Gd2S3 (space group Pnma) / DFT-r2SCAN / Gd RMS displacement per axis at 0 K: 0.035 Å / S RMS displacement per axis at 0 K: 0.050 Å
AlNaP3Sr2 (space group C2/m, monoclinic) / DFT-r2SCAN / Na RMS displacement per axis at 0 K: 0.077 Å / Sr RMS displacement per axis at 0 K: 0.045 Å / Al RMS displacement per axis at 0 K: 0.052 Å / P RMS displacement per axis at 0 K: 0.054 Å
Ca3Ir4Si4 (space group I-43m, cubic) / DFT-r2SCAN / Ca RMS displacement per axis at 0 K: 0.058 Å / Ir RMS displacement per axis at 0 K: 0.028 Å / Si RMS displacement per axis at 0 K: 0.047 Å
Ba2In2O5 (barium indium oxide) (space group Ima2, orthorhombic) / DFT-r2SCAN / Ba RMS displacement per axis at 0 K: 0.037 Å / In RMS displacement per axis at 0 K: 0.035 Å / O RMS displacement per axis at 0 K: 0.063 Å